Computed values

1. Sr2Ni4SnSb3 (space group P-4m2, no. 115), neutral Sb vacancy defect (4-fold site), 30-atom cell, from the pure elements: PBEsol ΔE_f 2.29 eV
2. Zr5TaC2N4 (space group P-6m2, no. 187), neutral N vacancy defect (6-fold site), 48-atom cell, from the pure elements: HSE06 (remark: doubtful: it includes the strain energy of another functional's geometry) ΔE_f 3.09 eV
3. Ga2AlPSb2 (space group I-4m2, no. 119), neutral Al vacancy defect, 30-atom cell, from the pure elements: r2SCAN+D3(BJ)-ATM (remark: doubtful: it includes the strain energy of another functional's geometry) ΔE_f 2.44 eV
4. ZrTa3C4 (space group I4/mmm, no. 139), neutral Zr vacancy defect, 32-atom cell, from the pure elements: r2SCAN (remark: doubtful) ΔE_f 5.12 eV
5. Sr6N2OF3 (space group C2/m, no. 12), neutral F vacancy defect (site 1 of 2), 36-atom cell, from the pure elements: PET-MAD-S 1.6 (machine-learned potential) ΔE_f 6.13 eV
6. MnCo5Ga6 (space group Immm, no. 71), neutral Ga vacancy defect (14-fold site), 24-atom cell, from the pure elements: PBEsol ΔE_f 1.99 eV
7. InGa5Sb6 (space group P3m1, no. 156), neutral In-on-Ga antisite (site 1 of 5), 48-atom cell, from the pure elements: vdW-DF-cx (remark: doubtful: it includes the strain energy of another functional's geometry) ΔE_f 0.29 eV
8. HfTi4N4 (space group I4/m, no. 87), neutral Ti self-interstitial, 36-atom cell, from the pure elements: r2SCAN ΔE_f 6.92 eV
9. Sr2AuGa4Ge3 (space group P-4m2, no. 115), neutral Xe at an interstitial site, 40-atom cell, from the pure elements: r2SCAN+SOC (remark: doubtful: it includes the strain energy of another functional's geometry) ΔE_f 6.18 eV
10. CaScSb (space group P4/nmm, no. 129), neutral Xe at an interstitial site, 24-atom cell, from the pure elements: SCAN (remark: doubtful: it includes the strain energy of another functional's geometry) ΔE_f 5.29 eV
11. PtSbS (space group P213, no. 198), neutral Sb vacancy defect, 24-atom cell, from the pure elements: r2SCAN ΔE_f 1.94 eV
12. Ru5Si3 (space group P63/mcm, no. 193), neutral Si vacancy defect, 32-atom cell, Si-rich: HSE06 (remark: doubtful: it includes the strain energy of another functional's geometry) ΔE_f 3.61 eV
13. CoNi6Ge4 (space group P3m1, no. 156), neutral Ge vacancy defect (next to 10 Ni), 33-atom cell, from the pure elements: HSE06 (remark: doubtful: it includes the strain energy of another functional's geometry) ΔE_f 2.07 eV
14. Cd3InAlO6 (space group R3m, no. 160), neutral Cd vacancy defect (site 3 of 3), 33-atom cell, from the pure elements: r2SCAN ΔE_f 5.62 eV
15. La14InSn (space group P4/mmm, no. 123), neutral In self-interstitial, 32-atom cell, from the pure elements: r2SCAN ΔE_f -0.26 eV
16. MgY2SiO6 (space group R-3), neutral Mg-on-Y antisite, 40-atom cell, from the pure elements: r2SCAN ΔE_f 5.48 eV
17. MgMoPt6 (space group P4/mmm, no. 123), neutral Mg-on-Pt antisite (next to 4 Mo and 8 Pt), 32-atom cell, from the pure elements: r2SCAN ΔE_f -0.37 eV
18. ZrNbO4 (space group C2/m, no. 12), neutral Zr vacancy defect, 36-atom cell, from the pure elements: PET-OMAD-S (machine-learned potential) ΔE_f 3.18 eV
19. Pt4Pd3Al (space group I4/mmm), neutral Pd vacancy (next to 4 Al and 8 Pt), 32-atom cell, from the pure elements: r2SCAN+D3(BJ)+SOC (remark: doubtful: it includes the strain energy of another functional's geometry) ΔE_f 1.30 eV
20. Y8Te (space group P-62m, no. 189), neutral Te self-interstitial, 27-atom cell, Y-rich: r2SCAN+D3(BJ)-ATM+SOC (remark: doubtful: it includes the strain energy of another functional's geometry) ΔE_f 1.99 eV
21. RhNi3Se8 (space group P-3m1, no. 164), neutral Se-on-Ni antisite, 36-atom cell, from the pure elements: HSE06+D3(BJ) (remark: doubtful: it includes the strain energy of another functional's geometry) ΔE_f 1.77 eV
22. Yb3Cu4Si4 (space group C2/m, no. 12), neutral Yb-on-Cu antisite, 33-atom cell, from the pure elements: r2SCAN ΔE_f 1.14 eV
23. Ca2Pd3Bi (space group R-3m), neutral H interstitial, 24-atom cell, from the pure elements: r2SCAN+rVV10 ΔE_f -0.19 eV
24. Ba2Pd6AlB (space group C2/m, no. 12), neutral Al-on-Pd antisite, 30-atom cell, from the pure elements: HSE06 (remark: doubtful: it includes the strain energy of another functional's geometry) ΔE_f 0.71 eV
25. Y2FeC2 (space group C2/m, no. 12), neutral C vacancy defect (next to 2 Fe), 30-atom cell, from the pure elements: HSE06 (remark: doubtful: it includes the strain energy of another functional's geometry) ΔE_f 0.43 eV
26. Pt2AuCu5 (space group I4/mmm, no. 139), neutral Cu vacancy defect (next to 2 Au, 6 Cu and 4 Pt), 32-atom cell, from the pure elements: HSE06 (remark: doubtful: it includes the strain energy of another functional's geometry) ΔE_f 1.33 eV
27. Mo4SSeTe6 (space group Cm, no. 8), neutral Te vacancy defect (site 5 of 6), 24-atom cell, from the pure elements: r2SCAN+rVV10 ΔE_f 2.72 eV
28. In8P4As3Sb (space group P3m1, no. 156), neutral P vacancy defect (site 3 of 4), 48-atom cell, from the pure elements: r2SCAN+D4 (remark: doubtful: it includes the strain energy of another functional's geometry) ΔE_f 2.81 eV
29. Ta3WS6Se2 (space group Imm2), neutral Se vacancy, 24-atom cell, from the pure elements: LDA (remark: doubtful: it includes the strain energy of another functional's geometry) ΔE_f 2.31 eV
30. Au6Ag5Ge (space group Immm, no. 71), neutral Ag vacancy defect (site 2 of 3), 36-atom cell, from the pure elements: vdW-DF-C09 (remark: doubtful: it includes the strain energy of another functional's geometry) ΔE_f 1.19 eV
31. Al6P4AsSb (space group Pm), neutral As interstitial, 48-atom cell, from the pure elements: SCAN+rVV10 (remark: doubtful: it includes the strain energy of another functional's geometry) ΔE_f 3.16 eV
32. MgIn7 (space group Fm-3m, no. 225), neutral Mg self-interstitial, 32-atom cell, Mg-rich: r2SCAN (remark: doubtful) ΔE_f 0.71 eV